Calculated properties

ordered Cd0.5Zn0.5S [R3m], at the lattice parameters of CdZnSe2 / PBEsol / mean distance to the nearest neighbour: 2.476 Å / mean distance from the S site to its 4 nearest neighbours: 2.541 Å